According to r²SCAN, Ta$_{3}$Ru$_{4}$ (Pnma, no. 62) has an atomic volume of 16 Å³/atom.